| Compound | Symmetry | System | Theory | Remark | Result |
|---|---|---|---|---|---|
| Sr3SnSe4 | No. 217 | As replacing Se (As(Se)) | r2SCAN, against HSE06's band edges | - | depth of the impurity acceptor level above the top of the valence band 0.55 eV; distance of the deepest charge transition level from the closer band edge 0.55 eV |
| BiCuRuS4 | P21 | - | HSE06+D3 | - | computed Eg (direct) 1.20 eV; computed SOC-corrected band gap 1.05 eV; density 6.64 g/cm^3; energy relative to competing phases 170 meV atom⁻¹ |
| ZnIn2GeN4 | No. 82 | - | DFT (r2SCAN) | - | density 6.60 g/cm^3; energy relative to competing phases 35 meV atom⁻¹; cohesive energy (E_coh) 3.85 eV/atom |
| CaAl2As2 | P63/mmc | - | DD-r2SCANH with spin-orbit coupling | - | minimum direct energy gap less the fundamental gap with the dielectric-dependent hybrid DD-r²SCANH 1.09 eV |
| (110) schafarzikite-type MgSb2O4 surface | - | - | DFT (r2SCAN) | - | IP 6.26 eV |
| Fe2Ag3B | No. 11 | - | DFT (r2SCAN) | - | density 9.19 g/cm^3; energy relative to competing phases 174 meV atom⁻¹; cohesive energy (E_coh) 3.97 eV/atom; DOS at EF 0.43 per eV per atom |
| (01-17) Nb2RePtB5 surface | No. 164 | - | DFT (r2SCAN) | - | WF 4.59 eV |
| ReSbO5 | P212121 | - | DFT (r2SCAN) | - | net magnetic moment μ 0.00 μB per atom |
| Ba4Ti2Nb10O17F2 | I4/mmm | - | DFT (r2SCAN) | - | density 6.53 g/cm^3; cohesive energy (E_coh) 6.53 eV/atom; DOS at EF 0.251 per eV per atom |
| NaNpO4 | No. 12 | - | DFT (r2SCAN) | - | net magnetic moment μ 0.00 μB per atom |
| ThCo | R-3m | - | r2SCAN+rVV10 | - | G 17 GPa; Young's modulus of elasticity 46 GPa |
| α-MnAs | P63/mmc | (10-10) surface, slab: large | learned potential, on a structure that it relaxed and DFT didn't | - | O adsorption energy from a machine-learned potential (geometry optimized with that potential, not DFT) 0.46 eV |
| LaRu2P2 | No. 71 | - | DFT (r2SCAN) | - | density 7.22 g/cm^3; energy relative to competing phases 19 meV atom⁻¹; cohesive energy (E_coh) 5.79 eV/atom; DOS at EF 0.48 per eV per atom |
| SrCa3Zr4O12 | R3 | - | DFT (r2SCAN) | - | bulk modulus 154 GPa |
| (10-10) ScHfBi2 surface | No. 164 | - | DFT (r2SCAN) | on (10−10), with the saddle 0.28 eV below the gas | r2SCAN E_act for surface dissociation of NH3 (gas-phase initial state) 0.00 eV |
| KNaCdTe2 | No. 62 | - | r2SCAN+rVV10 | - | G 13 GPa; Young's modulus of elasticity 32 GPa |